Relaxed structures from a DFT study of a Si vacancy near the interface of SiO2 on 4H-SiC(1-100)

They can include metastable forms and reference structures, such as a clean host or a free molecule. Learned potentials proposed many of the starting structures, and made any amorphous part.

A periodic cell (C80H4O69Si111, charge -2, net moment 2 μB), relaxed in r2SCAN:
264
Lattice="12.3112 0 0 0 10.0772 0 -0.1149 0.7693 25.09" pbc="T T T"
C 4.607 7.186 0.139
Si 7.619 5.164 0.19
Si 4.524 5.267 0.175
C 7.755 7.059 0.2
C 1.489 7.181 0.231
H 3.029 10.035 0.178
Si 10.739 5.129 0.344
Si 1.47 5.29 0.325
C 10.74 7.026 0.36
C 6.064 4.566 1.038
Si 6.084 2.688 1.142
Si 3.019 2.779 1.134
C 9.146 4.532 1.117
Si 3.056 7.759 1.126
Si 6.163 7.763 1.053
Si 12.28 2.648 1.166
Si 9.178 2.693 1.232
C 12.29 4.53 1.169
C 3.028 4.67 1.177
Si 9.209 7.746 1.192
Si 12.275 7.754 1.181
C 3.036 9.628 1.198
C 6.16 9.648 1.161
C 9.185 9.645 1.18
C 12.225 9.632 1.193
Si 4.585 0.199 2.032
C 1.515 2.084 2.037
C 4.541 2.096 2.009
Si 1.489 0.192 2.051
Si 7.656 0.186 2.097
Si 10.714 0.18 2.105
C 7.622 2.082 2.072
C 10.732 2.073 2.077
C 6.141 7.114 2.842
Si 3.035 5.247 2.944
Si 6.115 5.217 2.861
Si 9.161 5.206 2.903
Si 12.278 5.198 2.946
C 3.051 7.134 2.902
C 9.205 7.101 2.935
C 12.282 7.098 2.931
Si 1.497 2.707 3.833
Si 4.559 2.707 3.808
Si 7.64 2.704 3.844
Si 10.725 2.7 3.843
C 1.502 4.592 3.836
C 4.579 4.598 3.798
C 7.633 4.586 3.793
C 10.717 4.587 3.809
Si 1.51 7.741 3.815
Si 4.593 7.749 3.777
Si 7.658 7.726 3.801
Si 10.743 7.725 3.829
C 1.487 9.631 3.825
C 4.584 9.637 3.808
C 7.659 9.616 3.847
C 10.726 9.614 3.855
Si 3.036 0.182 4.706
Si 6.115 0.182 4.716
Si 9.194 0.175 4.744
Si 12.263 0.181 4.734
C 3.029 2.077 4.705
C 6.096 2.072 4.696
C 9.186 2.069 4.722
C 12.261 2.076 4.718
Si 1.49 5.211 5.616
Si 4.577 5.221 5.584
Si 7.649 5.205 5.58
Si 10.727 5.216 5.596
C 1.51 7.112 5.586
C 4.584 7.118 5.555
C 7.658 7.104 5.569
C 10.741 7.107 5.59
Si 3.018 2.707 6.478
Si 6.116 2.698 6.468
Si 9.188 2.698 6.499
Si 12.254 2.703 6.498
C 3.039 4.595 6.495
C 6.108 4.581 6.46
C 9.193 4.582 6.473
C 12.253 4.586 6.498
Si 3.047 7.736 6.478
Si 6.12 7.735 6.452
Si 9.2 7.726 6.477
Si 12.278 7.733 6.485
C 3.031 9.628 6.484
C 6.122 9.625 6.487
C 9.199 9.616 6.51
C 12.259 9.625 6.509
C 4.57 2.078 7.335
C 1.475 2.076 7.372
C 7.65 2.06 7.372
C 10.724 2.072 7.417
Si 7.668 10.249 7.393
Si 1.484 10.258 7.387
Si 4.576 10.259 7.359
Si 10.722 10.254 7.429
Si 6.113 5.215 8.227
C -0.036 7.113 8.24
C 6.123 7.107 8.204
C 9.205 7.103 8.235
Si 3.037 5.228 8.28
Si 9.202 5.211 8.256
Si 12.231 5.222 8.284
C 3.049 7.122 8.268
Si 1.461 2.703 9.142
Si 4.574 2.712 9.089
Si 7.658 2.672 9.15
C 7.652 4.554 9.084
Si 4.617 7.734 9.134
Si 7.669 7.729 9.111
C 4.582 9.62 9.126
Si 10.718 2.683 9.221
C 1.469 4.593 9.156
C 4.59 4.6 9.166
C 10.697 4.568 9.214
Si 1.488 7.737 9.154
Si 10.729 7.72 9.179
C 1.476 9.629 9.169
C 7.664 9.613 9.174
C 10.727 9.62 9.219
C 3.031 2.054 9.925
C 6.086 2.074 9.977
Si 3.039 10.231 10.007
Si 6.112 10.268 10.008
C 9.172 2.013 10.114
C -0.033 2.094 10.133
Si 12.259 10.265 10.115
Si 9.183 10.142 10.184
Si 7.631 5.237 10.809
C 7.508 7.055 10.784
Si 1.453 5.258 10.921
C 1.515 7.145 10.943
C 4.662 7.146 10.933
C 10.825 7.105 10.852
Si 4.63 5.254 10.969
Si 10.695 5.32 11.001
Si 3.014 2.719 11.618
Si 6.028 2.729 11.715
C 3.016 4.607 11.744
Si 9.194 2.74 11.847
C 6.17 4.584 11.835
C 9.103 4.628 11.796
Si 3.098 7.712 11.765
Si 6.227 7.831 11.814
Si 12.202 7.762 11.788
C 3.056 9.584 11.791
C 6.13 9.717 11.784
Si -0.034 2.774 11.943
C 12.243 4.655 11.934
C -0.05 9.638 11.924
C 9.141 9.703 12.208
C 4.492 2.11 12.607
Si 4.562 10.292 12.649
C 1.595 2.058 12.665
C 7.562 2.245 12.666
Si 1.553 10.229 12.685
Si 7.54 0.426 12.764
C 10.724 2.119 12.768
O 8.887 8.384 12.938
Si 10.779 10.322 12.904
O 8.642 5.138 13.135
O 3.277 6.945 13.231
O 12.195 7.121 13.314
Si 2.965 5.357 13.441
O 6.498 7.524 13.444
Si 7.11 4.583 13.474
Si 0.058 5.529 13.592
H 10.677 2.533 13.786
O 7.295 2.989 13.902
O 2.104 2.521 13.979
Si 3.744 2.797 14.135
H 4.582 9.83 14.054
O 1.54 5.283 14.194
Si 7.722 8.349 14.166
O 1.759 9.739 14.227
O 3.956 4.424 14.347
O 7.359 9.94 14.297
O 10.916 9.867 14.486
O 11.384 5.108 14.819
O 6.494 5.231 14.786
O 4.216 2.122 15.508
O 2.96 7.799 15.719
O 7.957 7.877 15.712
Si 1.881 9.022 15.655
O 0.381 8.506 16.016
Si 11.337 9.406 15.975
Si 6.175 5.187 16.347
Si 11.427 4.687 16.369
O 11.135 3.091 16.453
O 5.224 6.477 16.616
O 10.143 8.66 16.742
O 2.394 10.136 16.738
O 11.682 0.605 16.89
Si 4.27 2.878 16.932
Si 4.089 7.579 16.87
O 5.562 3.823 16.973
O 7.612 5.186 17.034
O 0.551 4.948 17.113
O 3.046 3.91 17.156
O 10.271 5.448 17.188
Si 8.615 8.353 17.154
O 4.725 9.069 17.177
Si 11.8 2.052 17.5
Si 3.664 10.196 17.749
O 1.028 2.457 17.78
Si 1.611 3.968 17.865
O 7.843 9.625 17.881
O 4.26 1.615 17.961
Si 8.857 5.514 17.959
O 8.638 7.12 18.249
O 3.242 7.167 18.199
O 11.07 2.186 18.929
O 8.852 4.369 19.128
O 3.208 9.645 19.211
O 1.838 4.391 19.404
Si 8.031 10.191 19.432
Si 3.327 8.055 19.554
O 9.603 9.803 19.601
O 7.89 1.779 19.73
O 4.805 7.776 20.132
Si 8.54 3.248 20.29
O 11.693 8.179 20.335
O 7.012 9.303 20.392
Si 11.28 2.184 20.534
O 2.072 7.639 20.454
Si 10.669 9.39 20.74
Si 1.207 4.366 20.89
O 11.531 0.662 21.042
O 0.193 3.111 21.02
Si 6.108 8.072 21.041
O 9.888 2.799 21.076
O 0.384 5.761 21.067
Si 0.606 7.368 21.07
O 6.919 6.674 21.213
O 7.761 4.176 21.41
O 9.667 8.977 21.927
O 2.432 4.149 21.953
Si 7.784 5.646 22.151
O 9.226 6.429 22.312
O 5.49 8.373 22.496
O 0.614 7.923 22.568
Si 9.363 7.888 23.058
O 2.934 8.966 23.103
Si 2.731 4.511 23.507
Si 4.475 8.927 23.61
O 4.081 5.422 23.741
O 7.296 5.469 23.694
Si 1.407 8.798 23.655
O 0.763 10.311 23.685
O 4.958 10.496 23.735
O 7.637 0.895 23.857
O 10.484 0.864 23.887
O 1.442 5.425 23.904
O 7.986 8.244 23.878
H 10.679 5.498 24.017
O 10.645 8.114 24.027
Si 11.972 1.034 24.575
Si 6.164 1.111 24.565
Si 9.06 1.197 24.61
O 2.845 3.256 24.568
O 5.949 2.72 24.747
O -0.105 2.653 24.767
O 9.067 2.818 24.817

A periodic cell (C80H4O69Si111, charge -4), relaxed in r2SCAN:
264
Lattice="12.3112 0 0 0 10.0772 0 -0.1149 0.7693 25.09" pbc="T T T"
Si 7.636 5.176 0.198
Si 4.536 5.276 0.174
C 7.774 7.079 0.209
C 1.494 7.181 0.234
C 4.603 7.189 0.179
H 3.04 10.026 0.168
Si 1.486 5.29 0.31
Si 10.76 5.141 0.357
C 10.756 7.031 0.388
C 6.085 4.573 1.038
Si 6.108 2.687 1.13
Si 3.037 2.779 1.109
C 9.164 4.538 1.12
Si 3.058 7.759 1.143
Si 6.173 7.77 1.063
Si -0.004 2.647 1.159
Si 9.196 2.694 1.224
C 0.002 4.53 1.163
C 3.043 4.671 1.168
Si 9.226 7.758 1.208
Si 12.292 7.757 1.195
C 3.052 9.627 1.191
C 12.246 9.636 1.189
C 6.178 9.653 1.152
C 9.205 9.652 1.176
Si 1.512 0.192 2.05
Si 4.602 0.2 2.026
C 1.542 2.083 2.016
C 4.561 2.098 1.984
Si 7.676 0.186 2.095
Si 10.736 0.184 2.104
C 7.643 2.082 2.053
C 10.755 2.078 2.06
C 6.165 7.111 2.837
Si 3.057 5.243 2.944
Si 6.123 5.211 2.876
Si 9.195 5.207 2.92
C -0.008 7.096 2.928
C 3.064 7.131 2.901
C 9.223 7.103 2.936
Si -0.013 5.196 2.95
Si 1.529 2.7 3.819
Si 4.585 2.703 3.797
Si 7.664 2.699 3.829
Si 10.755 2.698 3.838
C 1.527 4.588 3.823
C 4.597 4.592 3.784
C 7.657 4.585 3.781
C 10.743 4.584 3.799
Si 1.528 7.741 3.82
Si 4.613 7.745 3.778
Si 7.679 7.728 3.812
Si 10.766 7.725 3.836
C 1.516 9.631 3.814
C 4.609 9.635 3.791
C 7.682 9.617 3.834
C 10.751 9.616 3.844
Si -0.016 0.178 4.736
Si 3.067 0.177 4.713
Si 6.138 0.178 4.719
Si 9.217 0.173 4.744
C -0.014 2.075 4.695
C 3.061 2.073 4.686
C 6.125 2.071 4.673
C 9.212 2.071 4.699
C 4.607 7.114 5.53
Si 1.522 5.22 5.617
Si 4.602 5.219 5.583
Si 7.673 5.217 5.586
Si 10.754 5.218 5.6
C 1.529 7.113 5.56
C 7.683 7.107 5.556
C 10.77 7.107 5.575
C 6.134 4.576 6.436
Si -0.021 2.699 6.493
Si 3.064 2.696 6.483
Si 6.14 2.693 6.467
Si 9.221 2.696 6.498
C -0.024 4.586 6.477
C 3.068 4.585 6.474
C 9.218 4.581 6.454
Si -0.003 7.731 6.49
Si 3.066 7.73 6.467
Si 6.141 7.729 6.457
Si 9.23 7.728 6.478
C -0.015 9.624 6.491
C 3.071 9.623 6.474
C 6.148 9.62 6.469
C 9.226 9.62 6.491
C 1.516 2.069 7.344
C 4.61 2.058 7.32
C 7.677 2.062 7.342
C 10.761 2.071 7.377
Si 1.528 10.247 7.393
Si 4.62 10.24 7.392
Si 7.687 10.246 7.396
Si 10.757 10.251 7.422
Si 6.137 5.218 8.232
C -0.004 7.118 8.223
C 3.069 7.116 8.201
C 6.146 7.101 8.172
C 9.239 7.107 8.2
Si 3.081 5.23 8.29
Si 9.223 5.224 8.263
Si 12.272 5.233 8.289
Si 1.509 2.695 9.134
Si 4.626 2.688 9.098
Si 7.68 2.695 9.138
C 1.509 4.584 9.135
C 4.63 4.561 9.135
C 7.67 4.568 9.063
Si 7.687 7.706 9.12
C 7.701 9.613 9.145
Si 10.759 2.704 9.192
C 10.739 4.577 9.172
Si 1.537 7.714 9.157
Si 4.639 7.695 9.156
Si 10.752 7.719 9.195
C 1.529 9.613 9.152
C 4.645 9.603 9.153
C 10.758 9.631 9.185
C 3.074 2.026 9.903
C 6.138 2.054 9.989
C 9.205 2.068 10.029
Si 3.095 10.197 10.033
C 0.007 2.085 10.081
Si -0.009 10.249 10.089
Si 6.194 10.223 10.092
Si 9.21 10.23 10.126
C 7.671 7.046 10.74
Si 7.661 5.285 10.809
C 4.539 7.043 10.784
C 10.885 7.092 10.837
Si 1.501 5.247 10.925
C 1.551 7.128 10.938
Si 4.66 5.28 10.954
Si 10.74 5.329 10.985
Si 3.059 2.67 11.609
Si 6.089 2.72 11.744
C 3.052 4.547 11.734
C 9.147 4.618 11.736
Si -0.052 7.728 11.747
Si 3.186 7.652 11.728
Si 9.229 2.758 11.792
C 6.209 4.583 11.836
C 3.12 9.542 11.81
Si 0.001 2.749 11.908
C -0.03 4.63 11.916
C -0.009 9.607 11.86
C 6.342 9.707 11.903
C 9.107 9.707 11.944
Si 7.684 8.239 11.989
C 1.625 2.009 12.634
C 4.552 2.036 12.586
C 10.74 2.088 12.632
C 7.635 2.285 12.712
Si 1.577 10.179 12.684
Si 4.686 10.176 12.664
Si 10.758 10.274 12.776
Si 7.725 0.479 12.859
O 8.721 5.122 13.085
O 3.316 6.896 13.228
O -0.03 7.095 13.279
Si 3 5.313 13.423
Si 7.175 4.64 13.461
O 7.647 7.647 13.537
Si 0.094 5.508 13.583
H 10.696 2.428 13.676
O 2.144 2.485 13.941
O 7.361 3.058 13.928
Si 3.787 2.748 14.081
H 4.656 9.765 14.088
O 1.573 5.217 14.188
O 1.7 9.678 14.229
O 4.012 4.376 14.319
O 7.882 10.041 14.423
O 11.03 10.2 14.378
O 11.391 5.109 14.8
O 6.617 5.321 14.806
Si 8.311 8.475 14.761
O 9.885 8.213 14.923
O 4.214 2.082 15.478
Si 1.58 8.989 15.674
O 2.649 7.741 15.813
Si 10.946 9.303 15.796
O 0.08 8.46 15.95
O 7.649 8.109 16.219
Si 6.079 5.276 16.311
Si 11.291 4.723 16.354
O 5.014 6.496 16.433
O 10.978 3.14 16.478
O 11.585 0.6 16.684
Si 3.916 7.599 16.806
O 2.144 10.1 16.769
Si 4.177 2.918 16.854
O 5.464 3.88 16.901
O 2.928 3.938 17.027
O 4.53 9.114 17.041
O 10.079 5.505 17.1
O 0.397 4.982 17.161
O 9.946 9.059 17.172
O 7.37 5.405 17.252
Si 11.7 1.987 17.369
Si 8.499 8.502 17.55
O 0.927 2.464 17.666
Si 3.488 10.234 17.659
Si 1.506 3.964 17.775
O 4.078 1.662 17.901
Si 8.751 5.61 18.016
O 3.303 7.173 18.267
O 7.588 9.673 18.294
O 8.661 7.167 18.536
O 11.066 2.117 18.882
O 8.812 4.399 19.138
O 3.174 9.698 19.177
O 1.843 4.366 19.322
Si 3.362 8.135 19.557
Si 7.949 10.31 19.735
O 9.536 9.964 19.791
O 7.795 1.885 19.944
O 4.839 7.941 20.196
Si 8.556 3.324 20.337
O 11.718 8.251 20.34
Si 11.307 2.212 20.462
O 2.121 7.717 20.495
Si 1.232 4.395 20.807
O 7.019 9.436 20.796
Si 10.705 9.466 20.776
O 9.941 2.865 21.047
O 0.211 3.155 20.965
O 0.431 5.807 20.995
Si 0.636 7.418 21.041
O 11.587 0.723 21.07
O 6.937 6.721 21.248
Si 6.109 8.121 21.167
O 7.807 4.236 21.481
O 2.446 4.194 21.91
O 9.762 9.009 21.997
Si 7.814 5.706 22.173
O 9.263 6.465 22.344
O 0.619 7.912 22.57
O 5.468 8.229 22.639
Si 9.416 7.915 23.086
O 2.934 8.98 23.133
Si 2.743 4.528 23.469
O 4.096 5.434 23.739
O 7.322 5.511 23.714
Si 1.401 8.793 23.655
Si 4.46 8.915 23.663
O 0.772 10.31 23.683
O 4.986 10.477 23.723
O 7.657 0.899 23.855
O 10.501 0.873 23.892
O 1.457 5.436 23.888
O 8.031 8.255 23.907
H 10.7 5.51 24.031
O 10.691 8.123 24.065
O 2.861 3.273 24.535
Si 11.989 1.038 24.572
Si 6.182 1.109 24.556
Si 9.078 1.204 24.609
O 5.966 2.72 24.731
O -0.085 2.658 24.758
O 9.087 2.828 24.805

A periodic cell (C80H4O69Si111), relaxed in r2SCAN:
264
Lattice="12.3112 0 0 0 10.0772 0 -0.1149 0.7693 25.09" pbc="T T T"
C 4.62 7.191 0.143
Si 7.629 5.16 0.177
Si 4.536 5.276 0.169
C 7.766 7.066 0.204
C 1.502 7.185 0.238
H 3.051 10.035 0.178
Si 10.756 5.145 0.347
Si 1.488 5.295 0.317
C 10.747 7.037 0.362
Si 6.105 2.693 1.145
Si 3.036 2.785 1.129
C 9.159 4.542 1.129
C 6.083 4.577 1.054
Si 3.072 7.765 1.125
Si 6.172 7.771 1.057
Si 9.192 2.698 1.231
Si 12.302 2.654 1.162
C -0.004 4.54 1.178
C 3.045 4.679 1.188
Si 9.22 7.758 1.197
Si 12.288 7.763 1.176
C 3.055 9.634 1.201
C 12.242 9.642 1.193
C 6.177 9.656 1.166
C 9.2 9.654 1.182
Si 1.507 0.197 2.041
Si 4.603 0.206 2.029
C 1.535 2.09 2.036
C 4.561 2.105 2.014
Si 7.673 0.191 2.096
Si 10.73 0.188 2.098
C 7.642 2.089 2.078
C 10.75 2.083 2.079
Si 6.12 5.221 2.88
Si 9.186 5.215 2.918
Si 12.289 5.205 2.95
C 3.07 7.144 2.919
C 6.16 7.12 2.862
C 12.292 7.107 2.94
Si 3.058 5.255 2.951
C 9.214 7.112 2.951
Si 1.52 2.711 3.82
Si 4.581 2.715 3.808
Si 7.659 2.711 3.84
Si 10.747 2.707 3.841
C 1.519 4.6 3.843
C 4.596 4.607 3.816
C 7.653 4.6 3.812
C 10.733 4.595 3.822
Si 7.674 7.74 3.824
Si 10.753 7.736 3.837
Si 1.525 7.752 3.815
Si 4.618 7.758 3.794
C 1.507 9.64 3.822
C 4.606 9.646 3.813
C 7.676 9.628 3.856
C 10.741 9.625 3.858
Si 3.054 0.19 4.7
Si 6.133 0.193 4.721
Si 9.209 0.186 4.745
Si 12.285 0.189 4.723
C 3.05 2.087 4.705
C 6.121 2.088 4.708
C 9.207 2.085 4.733
C 12.287 2.086 4.717
Si 1.515 5.23 5.615
Si 4.602 5.235 5.596
Si 7.666 5.232 5.6
Si 10.74 5.229 5.601
C 1.528 7.125 5.596
C 4.619 7.133 5.591
C 7.682 7.124 5.611
C 10.752 7.121 5.615
Si 3.048 2.713 6.477
Si 6.131 2.717 6.479
Si 9.21 2.711 6.51
Si 12.278 2.704 6.492
C 3.058 4.603 6.499
C 6.131 4.605 6.489
C 9.211 4.603 6.5
C 12.272 4.595 6.498
Si -0.012 7.749 6.477
Si 3.071 7.751 6.482
Si 6.155 7.756 6.511
Si 9.217 7.753 6.512
C -0.03 9.635 6.502
C 3.05 9.639 6.479
C 6.14 9.644 6.496
C 9.213 9.638 6.52
C 4.59 2.091 7.339
C 1.5 2.084 7.364
C 7.67 2.099 7.383
C 10.751 2.085 7.419
Si 1.511 10.268 7.374
Si 4.591 10.272 7.361
Si 7.674 10.279 7.397
Si 10.747 10.259 7.412
Si -0.038 5.221 8.274
Si 3.064 5.233 8.284
Si 6.136 5.242 8.267
Si 9.201 5.237 8.282
C -0.005 7.118 8.255
C 3.076 7.127 8.267
C 6.181 7.133 8.298
C 9.231 7.13 8.32
Si 1.488 2.698 9.134
Si 4.593 2.726 9.093
C 1.492 4.591 9.15
C 7.67 4.63 9.149
Si 10.785 7.749 9.101
Si 1.535 7.751 9.141
C 4.589 9.634 9.12
Si 7.668 2.727 9.165
Si 10.743 2.699 9.211
C 4.607 4.613 9.18
C 10.727 4.612 9.221
Si 4.633 7.75 9.161
C 1.499 9.635 9.154
C 10.745 9.606 9.211
C 7.67 9.662 9.165
Si 7.702 7.792 9.261
C 3.049 2.063 9.926
C 6.103 2.103 9.975
Si 3.058 10.243 10.011
Si 6.107 10.299 10.009
C -0.018 2.086 10.115
C 9.2 2.069 10.075
Si 9.182 10.227 10.132
Si -0.029 10.263 10.084
O 11.009 7.036 10.744
Si 1.491 5.23 10.914
Si 7.672 5.348 10.905
C 1.52 7.123 10.925
C 4.651 7.144 10.932
Si 10.734 5.23 11.005
Si 4.646 5.259 10.994
C 7.733 7.277 11.088
Si 3.021 2.717 11.627
Si 6.057 2.724 11.729
Si 9.201 2.717 11.837
C 3.023 4.606 11.757
C 9.142 4.662 11.834
Si 3.117 7.722 11.772
Si -0.004 7.753 11.759
C 3.047 9.59 11.789
C 6.068 9.751 11.76
Si -0.046 2.718 11.934
C 6.207 4.6 11.852
C 12.25 4.636 11.908
Si 6.17 7.886 11.862
C 9.115 9.569 11.901
C 12.247 9.58 11.864
C 8.47 8.164 12.273
C 4.491 2.14 12.614
C 1.585 2.046 12.654
C 10.707 2.025 12.728
C 7.587 2.179 12.654
Si 1.542 10.205 12.687
Si 4.555 10.324 12.662
Si 7.596 10.37 12.665
Si 10.68 10.19 12.788
O 8.675 5.07 13.182
O 3.243 6.959 13.229
O 12.011 7.056 13.189
Si 7.121 4.518 13.515
Si 2.948 5.373 13.455
O 6.227 7.497 13.488
Si 0.005 5.492 13.588
H 10.663 2.376 13.77
O 7.309 2.918 13.899
O 2.076 2.52 13.96
Si 7.662 8.176 14.017
Si 3.72 2.803 14.149
H 4.575 9.862 14.065
O 1.496 5.338 14.16
O 1.718 9.698 14.213
O 7.544 9.824 14.206
O 3.908 4.432 14.369
O 10.806 9.707 14.352
O 11.341 5.076 14.796
O 6.48 5.164 14.801
O 4.175 2.102 15.506
O 7.886 7.785 15.631
O 2.886 7.75 15.723
Si 1.814 8.979 15.66
O 0.297 8.462 15.941
Si 11.245 9.358 15.881
O 11.052 3.089 16.446
Si 11.37 4.674 16.369
Si 6.131 5.149 16.366
O 5.173 6.439 16.589
O 11.617 0.614 16.7
O 10.062 8.643 16.674
O 2.315 10.087 16.744
Si 4.215 2.846 16.944
Si 4.038 7.539 16.862
O 5.507 3.787 16.982
O 2.991 3.882 17.136
O 0.504 4.928 17.087
O 7.562 5.128 17.052
Si 8.526 8.315 17.065
O 10.221 5.464 17.155
O 4.66 9.038 17.151
Si 11.743 2.009 17.435
O 0.969 2.427 17.713
Si 3.601 10.152 17.747
Si 1.554 3.935 17.842
O 7.797 9.601 17.827
Si 8.814 5.506 17.948
O 4.184 1.576 17.956
O 3.216 7.12 18.203
O 8.567 7.11 18.2
O 11.052 2.072 18.887
O 8.848 4.363 19.121
O 3.166 9.595 19.211
O 1.785 4.353 19.383
Si 8.003 10.158 19.379
Si 3.296 8.007 19.558
O 9.568 9.744 19.572
O 7.88 1.753 19.696
O 4.772 7.734 20.152
Si 8.531 3.221 20.263
O 11.649 8.121 20.361
O 6.983 9.275 20.352
Si 11.266 2.126 20.493
O 2.041 7.589 20.459
Si 10.628 9.35 20.72
Si 1.178 4.322 20.879
O 9.884 2.765 21.035
O 0.18 3.053 20.989
Si 6.095 8.053 21.021
O 11.502 10.688 21.027
O 0.36 5.715 21.095
Si 0.577 7.324 21.081
O 6.917 6.659 21.222
O 7.773 4.155 21.41
O 9.626 8.977 21.928
O 2.411 4.12 21.951
Si 7.789 5.626 22.139
O 9.224 6.418 22.337
O 5.506 8.376 22.492
O 0.612 7.897 22.581
Si 9.351 7.887 23.056
O 2.943 8.957 23.105
Si 2.737 4.498 23.491
Si 1.413 8.791 23.64
Si 4.487 8.93 23.595
O 7.309 5.457 23.701
O 0.777 10.307 23.686
O 4.965 10.498 23.746
O 4.091 5.411 23.751
O 7.649 0.899 23.863
O 10.499 0.871 23.89
O 1.458 5.419 23.91
O 7.982 8.239 23.902
H 10.698 5.491 24.029
O 10.632 8.125 24.032
Si 11.989 1.04 24.563
Si 6.175 1.117 24.56
Si 9.075 1.205 24.602
O 2.86 3.257 24.574
O -0.089 2.66 24.77
O 5.965 2.727 24.756
O 9.084 2.827 24.82
